DFT results

r²SCAN+rVV10 predicts that LaPt4Bi12 (Im-3) has a La 5d partial density of states at the Fermi level per eV per La atom of 1.28, a La 4f partial density of states at the Fermi level per eV per La atom of 0.14, a Pt 5d partial density of states at the Fermi level per eV per Pt atom of 0.36, a Bi 6s partial density of states at the Fermi level per eV per Bi atom of 0.072 and a Bi 6p partial density of states at the Fermi level per eV per Bi atom of 0.47.
r²SCAN+rVV10 gives orthorhombic Rb2BePo2 (Ibam, No. 72) a theoretical minimum vertical band gap in the presence of SOC of 1.51 eV.
r²SCAN+rVV10 predicts that KNa2NpI6 (R3) has a Np local moment of 3.86 Bohr magnetons.
r²SCAN gives La6Mg4Pd13 (Im-3m) a volume-normalised absorption cross-section of a small spherical particle in water over 400–700 nm of 18 μm²/μm³ and a volume-normalised absorption cross-section of a small spherical particle in water over 700–1350 nm of 6.0 μm²/μm³.
r²SCAN predicts that monoclinic CaAu11Al (C2/m, No. 12) has a mean Bader atomic volume of calcium of 14.1 Å³, a mean Bader atomic volume of gold of 20.3 Å³ and a mean Bader atomic volume of aluminum of 6.3 Å³.
r²SCAN gives rhombohedral Zr2AgZn16 (R3m, No. 160) an E_f of -0.19 eV/atom.
r²SCAN+rVV10 gives triclinic C12H14O2S (P-1, No. 2) a C11 of 20.7 GPa, a C12 of 9.2 GPa, a C13 of 5.1 GPa, a C22 of 28.1 GPa, a C23 of 7.9 GPa and a C33 of 26.3 GPa.
r²SCAN gives orthorhombic Sr2CuZnGa2 (Ibam, No. 72) a Re(ε) at 633 nm of -3.4 and an imaginary part of the dielectric constant at a wavelength of 633 nm of 22.
r²SCAN gives monoclinic SrGeRuO5 (C2/c, No. 15) a mh* (5° from a*) of 3.1 m_0, a hole effective mass along the b axis of 4.6 m_0 and an effective hole mass along a direction tilted 5° from the c axis of 19 m_0.
r²SCAN predicts that hexagonal CaCo3B2 (P6/mmm, No. 191) has a volume-normalised absorption cross-section of a small spherical particle in water over 400–700 nm of 17 μm²/μm³ and a volume-normalised absorption cross-section of a small spherical particle in water over 700–1350 nm of 6.7 μm²/μm³.
r²SCAN predicts that cubic YPd4Sn12 (Im-3, No. 204) has a shortest Pd–Sn distance of 2.66 Å and a shortest Y–Sn distance of 3.56 Å.
r²SCAN gives tetragonal YAu2InGa (P4/nmm, No. 129) a Re(ε) at 633 nm of -3.3 and an imaginary part of the dielectric constant at a wavelength of 633 nm of 14.
r²SCAN gives orthorhombic Mg2CuIn2 (Ibam, No. 72) a Cu 3d partial density of states at the Fermi level per eV per Cu atom of 0.070, an In 5s partial density of states at the Fermi level per eV per In atom of 0.13 and an In 5p partial density of states at the Fermi level per eV per In atom of 0.54.
r²SCAN gives triclinic RbNa2AgF8 (P-1, No. 2) a Na quadrupolar coupling magnitude of 2.47 MHz, a highest nuclear quadrupole resonance frequency of sodium of 1.26 MHz, a silver electric field gradient (Vzz) of -17.9 ×10²¹ V/m² and an EFG asymmetry parameter η at the Ag site of 0.10.
r²SCAN predicts that orthorhombic BaZnO2 (Pna21, No. 33) has an E_hull of 79 meV atom⁻¹, an atomization energy per atom of 4.48 eV/atom and a calculated density of 5.71 g/cm³.
r²SCAN+rVV10 predicts that monoclinic Ga3AsSe3 (Cm, No. 8) has an n-type DOS effective mass of 0.13 m_0, an electron effective density of states (Nc) at 300 K of 1.2e+18 cm^-3, an E_CB2 − E_CB1 of 0.57 eV, a mh* of 0.77 m_0, a hole density-of-states effective mass of 2.3 m_0 and a Nv at 300 K of 8.8e+19 cm^-3.
r²SCAN+rVV10 gives monoclinic La3CoBi (Pm, No. 6) a mean Bader atomic volume of lanthanum of 27.1 Å³, a mean Bader atomic volume of cobalt of 23.2 Å³ and a mean Bader atomic volume of bismuth of 43.6 Å³.
r²SCAN predicts that tetragonal TiO2 (I4/mmm, No. 139) has an in-plane (ab) electron effective mass of 1.0 m_0 and an effective electron mass in the c direction of 0.42 m_0. Experiment gives TiO2 (anatase, I41/amd) an electron mass of 1 m_e (smallest effective mass, slightly oxygen-deficient) and an electron mass of 1 m_e (approximate).
r²SCAN+U gives monoclinic Cu2CoB2O6 (P21/c, No. 14) a shortest B–O distance of 1.33 Å, a shortest Cu–O distance of 1.86 Å and a shortest Co–O distance of 2.04 Å.
r²SCAN+rVV10 shifted to the HSE06 gap predicts that triclinic C11H12ClNO4 (P-1, No. 2) has a lowest photon energy with direct absorption coefficient α_dir ≥ 1 μm⁻¹ of 3.22 eV, a theoretical offset of the absorption onset above the band gap of 0.02 eV, a lowest photon energy with direct absorption coefficient α_dir ≥ 10 μm⁻¹ of 3.29 eV, an α_direct at λ = 589 nm of 0.00 per μm and an ideal solar cell efficiency η (thickness L = 0.5 μm, direct absorption) of 2.5 %.
r²SCAN gives tetragonal Sc5Co2Ir (I4/mcm, No. 140) an E_f of -0.43 eV/atom.
r²SCAN+rVV10 shifted to the HSE06 gap gives rhombohedral TlCmTe2 (R-3m, No. 166) an ordinary refractive index at 589 nm of 3.87 and a refractive index nc at 589 nm of 3.67.
r²SCAN gives triclinic ZnInSn (P-1, No. 2) a mean Bader atomic volume of zinc of 17.1 Å³, a mean Bader atomic volume of indium of 24.8 Å³ and a mean Bader atomic volume of tin of 27.3 Å³.
r²SCAN gives tetragonal Ca2NiPt4Ga3 (P-4m2, No. 115) a B of 122 GPa.
r²SCAN predicts that rhombohedral LaCu4P2 (R-3m, No. 166) has a volume-normalised absorption cross-section of a small spherical particle in water over 400–700 nm of 13 μm²/μm³ and a volume-normalised absorption cross-section of a small spherical particle in water over 700–1350 nm of 4.8 μm²/μm³.
r²SCAN+rVV10 predicts that orthorhombic NH4InI3 (Pmm2, No. 25) has a volume-normalised absorption cross-section of a small spherical particle in water over 400–700 nm of 5.0 μm²/μm³ and a volume-normalised absorption cross-section of a small spherical particle in water over 700–1350 nm of 18 μm²/μm³.
r²SCAN+rVV10 predicts that Fr2AmCl6 (I4/mmm) has a francium electric field gradient (Vzz) of 1.39 ×10²¹ V/m² and an EFG asymmetry parameter η at the Fr site of 0.02.
r²SCAN gives K3Cu2RhF9 (P-3m1) an E_f of -2.31 eV/atom.
r²SCAN predicts that monoclinic Cs3AlGe2O7 (C2/c, No. 15) has a Ge 4p PDOS per atom integrated over occupied states of 1.0, a germanium 4p band centre (filled states only, valence band top at zero) of -3.74 eV, an O 2p PDOS per atom integrated over occupied states of 5.1 and an oxygen 2p band centre (filled states only, valence band top at zero) of -1.91 eV.
r²SCAN predicts that orthorhombic BaMgAg2Zn (Imm2, No. 44) has a R(450 nm) of 61 %, a R(550 nm) of 69 %, a R(633 nm) of 70 % and a R(650 nm) of 71 %.
r²SCAN+rVV10 predicts that Nb3SeBr6Cl (P3m1) has an energy separation between the two highest valence bands of 0.00 eV.
r²SCAN predicts that rhombohedral Rb2ZrTe3O12 (R-3m, No. 166) has an E_f of -1.76 eV/atom.